Simulation summary

r-boron monosulfide by the RPA on parting layers (on PBEsol's orbitals, with rev-vdW-DF2's spacing and relaxation) → E_exf (RPA) 14.3 meV Å⁻²